Computed values

Within r2SCAN+rVV10, Y4As3 [R-3m] is found to have a shear modulus of 38 GPa and a modulus of elasticity of 96 GPa.

Within BEEF-vdW, on RPBE's structures, an Ag$_2$Mg$_9$Sr(210) slab [I4$_1$/amd] is found to have an OH adsorption energy (BEEF-vdW) of -2.00 eV, a ΔE$_{ads}$ of Cl* (DFT, BEEF-vdW) of -2.41 eV and a ΔE_Cl* − ΔE_OH* (BEEF-vdW) of -0.41 eV.

Within r2SCAN, Sr3Al3N5 [P-1] is found to have a mass density of 4.26 g cm⁻³, an energy above the convex hull of competing phases of -3 meV atom⁻¹ and a cohesive energy of 4.94 eV/atom.

Within r2SCAN, Ba$_3$Nb$_2$O$_7$ [I4/mmm] is found to have a V/N of 15.1 Å³/atom.

Within r2SCAN, BiMgO$_3$ [R3] is found to have a magnetic moment per atom of 0.00 μB per atom.

a vivianite-type Ni$_3$(PO$_4$)$_2$·8H$_2$O(22-1) slab was studied in r2SCAN+U+rVV10, where its surface energy γ equals 0.61 J/m².

rock-salt CTa was studied in LDA, where its bulk modulus B equals 361 GPa. When it is measured, the bulk modulus is 330 GPa.

ordered Nb$_3$Ga$_{0.25}$Al$_{0.75}$ [Pmmm] was studied in r2SCAN, where its γ (most stable face and termination) equals 2.01 J/m² and its work function ϕ of the energetically favoured termination of the easiest-to-form crystal face equals 4.25 eV.

S$_3$Sb$_8$ [R-3m] was studied in r2SCAN+D4, where its V/N equals 28.1 Å³/atom.

The (011) surface of YMnAl [Imma] was studied in r2SCAN, where its surface energy γ equals 1.42 J/m².

GaNiSn [I4/mmm] was studied in r2SCAN, where its E$_{form}$ equals -0.20 eV/atom.

Within a hydrogen-like model (on r2SCAN+rVV10's band mass), a native arsenic interstitial in AsSbSe$_3$ [Pnma] (remark: a hydrogen-like estimate) is found to have a depth of the defect donor level from the conduction band edge (HSE06 hybrid functional) of 0.00 eV.

huntite-type B$_4$Ga$_3$NdO$_{12}$ was studied in HSE06, where its mass density equals 4.99 g cm⁻³ and its energy above the convex hull of competing phases equals 17 meV atom⁻¹.

GeSc$_2$Se [I4$_1$/amd] (elements: metals) was studied in r2SCAN (remark: another defect is cheaper), where its minimum site-exchange energy of two unlike atoms equals 7.93 eV.

Within r2SCAN, a Hf$_3$Sn$_2$(201) slab [P4/mbm] is found to have a workfunction of 4.45 eV.

Within r2SCAN, an AgPd$_3$(114) slab [I4/mmm] (remark: on (114), next to Pd) is found to have an activation barrier E$_a$ for H$_2$S(ads) dissociation calculated with the r2SCAN functional of 0.09 eV and a r2SCAN transition-state energy for H$_2$S dissociation of -0.767 eV.

an A-site-ordered perovskite Cu$_3$O$_{12}$Ru$_4$Sr(100) slab was studied in r2SCAN, where its surface energy γ equals 1.41 J/m².

Within r2SCAN, an Al$_2$NiPt(102) slab [P4/mmm] (spin-paired calculation) is found to have a surface energy γ of 1.40 J/m².

Li2MgF4 [P4122] (ion: Mn2+) was studied in r2SCAN+U, scaled to measurement, where its Mn²⁺ luminescence energy from r2SCAN+U equals 1.94 eV.

Within r2SCAN+U, Li$_{16}$Mn$_7$O$_{48}$Te$_8$W [P1] is found to have a bulk modulus B of 150 GPa.

Within GW (G0W0@r2SCAN), Al$_2$O$_7$Si$_2$ [C2/c] is found to have a calculated band gap of 8.93 eV.

AgBaP [P6$_3$/mmc] was studied in r2SCAN, where its minimum site-exchange energy of two unlike atoms equals 4.08 eV.

Sn2As2Te5 [P-3m1] was studied in r2SCAN+rVV10, where its mass density equals 6.39 g cm⁻³, its energy above the convex hull of competing phases equals 31 meV atom⁻¹ and its cohesive energy equals 2.92 eV/atom.

FZr$_{36}$ [P-3m1] (spin-paired calculation) was studied in r2SCAN, where its E$_{form}$ equals -0.10 eV/atom.

Within r2SCAN, CoFeSiTi [F-43m] is found to have a bulk modulus B of 210 GPa.

TcTi$_3$ [Immm] was studied in r2SCAN, where its E$_{form}$ equals -0.32 eV/atom.

Within r2SCAN+rVV10, a neutral In vacancy in In5As3S3 [Pmm2] is found to have a M$_{tot}$(with vacancy) − M$_{tot}$(pristine) of 0.00 μ_B.

The (110) surface of Sm2Sn2O7 [Fd-3m] was studied in G0W0@r2SCAN, with the vacuum from r2SCAN (remark: 4f levels left out), where its G0W0 electron affinity of the most stable surface equals 1.99 eV and its IP (G0W0, most stable surface) equals 7.07 eV.

ZrTaSe4 [P2/m] was studied in r2SCAN+rVV10, where its magnetic moment per atom equals 0.00 μB per atom.

Within r2SCAN, ordered InAs$_{0.5}$P$_{0.5}$ [P-4m2] is found to have a bulk modulus B of 63 GPa.

an OSc$_2$Zn(21-34) slab [R-3m] was studied in r2SCAN, where its surface energy γ equals 1.30 J/m².

Mg3GaN [Pm-3m] was studied in HSE06, where its calculated band gap equals 0.00 eV.